First-principles data

According to r²SCAN, the (203) surface of tetragonal Th3RuAsO5 (P4/nmm) has a WF of 2.7 eV. According to r²SCAN, the (111) surface of orthorhombic RbZn2Sb2 (Pnma) has a WF of 3.6 eV. At the r2SCAN+rVV10 level, the (100) surface of Nb5SiSb2 (I4/mcm) shows a WF of 4.2 eV. At the r²SCAN level, the (210) surface of orthorhombic tungsten monophosphide shows a WF of 4.5 eV. At the r²SCAN level, the (111) surface of cubic Ba2HfTaO6 (Fm-3m) shows a WF of 3.3 eV. At the r²SCAN level, the (101) surface of CaNi2O4 (Pnma) shows a WF of 5.8 eV. At the r²SCAN level, the (0001) surface of rhombohedral HfTi2Nb6Mo (R-3m) shows a WF of 3.4 eV. According to r²SCAN, the (221) surface of MgNi2Sn (Fm-3m) (no spin) has a WF of 4.0 eV. According to r²SCAN, the (131) surface of TiAl5 (Cmmm) has a WF of 4.2 eV. According to r²SCAN, the (201) surface of orthorhombic CaIrAl (Pnma) has a WF of 3.2 eV. At the r²SCAN level, the (010) surface of orthorhombic Mg2SbN (Cmcm) shows a WF of 4.9 eV. At the r²SCAN level, the (110) surface of tetragonal Fe5AlSi4 (P4/mmm) (spin polarization neglected) shows a WF of 4.9 eV.